Simulation summary

r2SCAN gives LiSr₂TcO₆ (space group I4/m) a density of 5.19 g/cc, a decomposition energy (negative if stable) of -52 meV per atom and a cohesion energy of 5.24 eV per atom.